With ωB97M-V//r2SCAN+rVV10, we obtain for the reaction HfCl4 → HfCl3* + Cl* at a full inhibitor layer of 1-hexyne (bound by BuCCH + OH* → C6H9* + H2O; 5.0 per nm²), less one molecule per cell, on a-HfO2 (6.7 OH/nm²) (1.19 nm² cell) (remark: not checked against measurements; one patch of a glass that a learned potential made) a reaction energy with the products still adsorbed, referenced to the separated reactants of -1.78 eV.
With HSE06-D3(BJ)//r2SCAN+rVV10, we obtain for the reaction O-[C3H9Si]* + LaCp3 → O-La(C5H5)2* + [C3H9Si]C5H5 (LaCp3 = tris(cyclopentadienyl)lanthanum) at a full inhibitor layer of (dimethylamino)trimethylsilane (bound by SiMe3(NMe2) + H* → SiC3H9* + C2H7N; 2.8 per nm²) on a-SiO2 (4.1 OH/nm²) (1.45 nm² cell) (remark: not checked against measurements; one patch of a glass that a learned potential made; the slab has a lower form) a reaction energy with the products still adsorbed, referenced to the separated reactants of 0.74 eV and a reaction energy from the separated reactants to the separated products of 0.54 eV.
With RPBE//r2SCAN+rVV10, we obtain for the reaction C3H8ClSi* → CH2* + C2H6ClSi* at a full inhibitor layer of chlorotrimethylsilane (bound by SiMe3Cl → SiC3H8Cl* + ½ H2; 2.5 per nm²) on clean ruthenium (0001) surface (1.57 nm² cell) (remark: r2SCAN+rVV10 missed its lab check on layers' densities and losses; some of the layer's molecules broke further as it was packed; the products may lie far above their lowest places) a reaction energy ΔE, products in the adsorbed state of -0.08 eV.
Calculations on the reaction C5H13O2Si* + H2O → C5H14O3Si + H* at a full inhibitor layer of trimethoxy(propyl)silane (bound by Si(nPr)(OMe)3 → SiC5H13O2* + CH3O*; 1.7 per nm²) on clean TiN (100) facet (1.78 nm² cell) with rev-vdW-DF2//r2SCAN+rVV10 (remark: r2SCAN+rVV10 missed its lab check on layers' densities and losses; its electronic state is in doubt; other bonds change too) yield a reaction energy with the products still adsorbed, referenced to the separated reactants of 0.06 eV and a by-product desorption energy of 1.01 eV.
With optB88-vdW//r2SCAN+rVV10, we obtain for the reaction [C3H2N2]H* + Ru(EtCp)2 → [C3H2N2]Ru(EtCp)* + EtCpH (Ru(EtCp)2 = bis(ethylcyclopentadienyl)ruthenium) at a full inhibitor layer of imidazole (bound by imidazole → C3H3N2* + ½ H2; 6.1 per nm²), less one molecule per cell, on clean copper (111) surface (1.48 nm² cell) (remark: not checked against measurements; a spectator ligand has slipped on or left its metal) a reaction energy with the products still adsorbed, referenced to the separated reactants of 2.62 eV.
With rev-vdW-DF2//r2SCAN+rVV10, we obtain for the reaction C8H18O3P* → C8H18O2P* + O* at a full inhibitor layer of octylphosphonic acid (bound by OctPO3H2 → PC8H18O3* + ½ H2; 5.4 per nm²) on clean tungsten (110) surface (1.48 nm² cell) (remark: r2SCAN+rVV10 missed its lab check on layers' densities and losses; the products may lie far above their lowest places) a reaction energy ΔE, products in the adsorbed state of -0.26 eV.
With HSE06-D3(BJ)//r2SCAN+rVV10, we obtain for the reaction Si-H* + Ru(tmm)(CO)3 → Si-Ru(CO)3(tmm·H)* (Ru(tmm)(CO)3 = tricarbonyl(trimethylenemethane)ruthenium) on (0001) surface of β-Si3N4 bearing 6.0 Si-H bonds and 6.0 NH groups per square nanometer (1.50 nm² cell) (remark: not checked against measurements) a reaction energy with the products still adsorbed, referenced to the separated reactants of 0.07 eV.
With optB88-vdW//r2SCAN+rVV10, we obtain for the reaction C8H17S* → C8H16 + SH* at a full inhibitor layer of 1-octanethiol (bound by OctSH → C8H17S* + ½ H2; 5.9 per nm²) on bare Mo(110) (1.54 nm² cell) (remark: r2SCAN+rVV10 missed its lab check on layers' densities and losses) a reaction energy ΔE, products in the adsorbed state of 1.49 eV, a reaction energy with products at infinite separation of 2.59 eV and a by-product desorption energy of 1.09 eV.